According to r²SCAN, an O atom (bonded to 2 Ga and 1 Zn; 3.27 Å from the defect) at an O vacancy (charge +2; the missing O was bonded to 1 In, 1 Ga and 2 Zn; nearest metals Ga at 2.4 Å, In at 2.5 Å, Zn at 2.5 Å, Zn at 2.8 Å and Ga at 3.2 Å) in amorphous InGaZnO4 of low density (5.53 g/cm³) (remark: such values missed their lab check; a learned potential made the glass) has a C_Q(¹⁷O) of 4.75 MHz and an electric field gradient asymmetry parameter of 0.60.
According to LAK on r²SCAN geometries, an O atom (bonded to 3 In and 1 Zn at 2.07 to 2.15 Å) in amorphous phase of In-Ga-Zn-O with 3:1:1 cation stoichiometry (pristine, quenched model 4) (remark: such values missed their lab check; a learned potential made the glass) has a C_Q(¹⁷O) of 2.68 MHz.
According to LAK on r²SCAN geometries, an O atom (bonded to 2 In and 2 Zn; 3.64 Å from the defect) at an O vacancy (charge 0; the missing O was bonded to 1 In and 3 Zn; nearest metals In at 1.6 Å, Zn at 1.8 Å, Zn at 2.3 Å, Zn at 2.4 Å and Ga at 3.6 Å) in amorphous phase of In-Ga-Zn-O with 1:1:2 cation stoichiometry (remark: such values missed their lab check; a learned potential made the glass) has a C_Q(¹⁷O) of -3.23 MHz.
At the HSE06 on r²SCAN geometries level, an O atom (bonded to 3 Ga; 1.95 Å from the defect) at an O vacancy (charge +2; the missing O was bonded to 3 Ga; nearest metals Ga at 2.2 Å, Ga at 2.4 Å, Ga at 2.7 Å, Ga at 3.4 Å and Ga at 3.5 Å) in Ga<sub>2</sub>O<sub>3</sub> with an amorphous structure (remark: such values missed their lab check; a learned potential made the glass) shows a C_Q(¹⁷O) of 5.35 MHz.
At the r²SCAN with semicore states level, an O atom (bonded to 1 In and 2 Ga at 1.81 to 2.12 Å) in amorphous phase of In-Ga-Zn-O with 2:1:1 cation stoichiometry (pristine, quenched model 1) (remark: such values missed their lab check; a learned potential made the glass) shows a C_Q(¹⁷O) of 5.23 MHz.
According to r²SCAN, an O atom (bonded to 2 In and 2 Zn at 1.92 to 2.20 Å) in amorphous phase of In-Ga-Zn-O with 4:2:3 cation stoichiometry (pristine, quenched model 1) (remark: such values missed their lab check; a learned potential made the glass) has a C_Q(¹⁷O) of 2.90 MHz and an electric field gradient asymmetry parameter of 0.33.
According to r²SCAN, an O atom (bonded to 3 In at 2.08 to 2.19 Å) in amorphous phase of In-Ga-Zn-O with 10:1:1 cation stoichiometry (pristine, quenched model 3) (remark: such values missed their lab check; a learned potential made the glass) has a C_Q(¹⁷O) of 5.84 MHz and an electric field gradient asymmetry parameter of 0.47.
According to r²SCAN, an O atom (bonded to 1 In and 2 Ga; 2.61 Å from the defect) at interstitial H (charge -1; as H on metal; nearest metals In at 1.8 Å, Ga at 1.8 Å, Zn at 2.8 Å, Ga at 3.0 Å and In at 3.1 Å) in amorphous phase of In-Ga-Zn-O with 2:3:1 cation stoichiometry (remark: such values missed their lab check; a learned potential made the glass; usually not the lowest form at this charge) has a C_Q(¹⁷O) of 5.03 MHz and an electric field gradient asymmetry parameter of 0.25.
According to r²SCAN, an O atom (bonded to 3 In and 1 Zn at 2.15 to 2.32 Å) in amorphous phase of In-Ga-Zn-O with 1:1:4 cation stoichiometry (pristine, quenched model 4) (remark: such values missed their lab check; a learned potential made the glass) has a C_Q(¹⁷O) of 2.43 MHz and an electric field gradient asymmetry parameter of 0.68.
According to LAK on r²SCAN geometries, an O atom (bonded to 3 Zn; to 5 Zn without the defect; 3.90 Å from the defect) at interstitial H (charge +1; as a hydroxyl; nearest metals Zn at 2.3 Å, Zn at 2.4 Å, Zn at 2.5 Å, Zn at 2.7 Å and Zn at 3.0 Å) in amorphous oxide of Ga and Zn in the atomic ratio 1:5 (remark: such values missed their lab check; a learned potential made the glass; the sign means little, as η is near 1) has a C_Q(¹⁷O) of -2.32 MHz.
At the HSE06 on r²SCAN geometries level, an O atom (bonded to 3 In and 1 Zn; 3.17 Å from the defect) at an O vacancy holding one H (charge -1; as H on metal; the missing O was bonded to 3 In; nearest metals In at 1.5 Å, In at 2.2 Å, Ga at 2.5 Å, In at 2.7 Å and In at 3.5 Å) in amorphous phase of In-Ga-Zn-O with 3:1:2 cation stoichiometry (remark: such values missed their lab check; a learned potential made the glass; it may ionize in a larger cell; metals trap two of the electrons, and in HSE06 such forms are almost never as stable as charge +1; includes a lasting rearrangement of the glass) shows a C_Q(¹⁷O) of -1.99 MHz.
At the HSE06 on r²SCAN geometries level, an O atom (bonded to 2 In and 1 Ga; 2.74 Å from the defect) at interstitial H (charge -1; as a hydroxyl; nearest metals Ga at 2.3 Å, In at 2.5 Å, In at 2.7 Å, In at 2.7 Å and In at 2.9 Å) in amorphous oxide of In and Ga in the atomic ratio 1:1 (remark: such values missed their lab check; a learned potential made the glass; metals trap two of the electrons, and in HSE06 such forms are almost never as stable as charge +1) shows a C_Q(¹⁷O) of 5.93 MHz.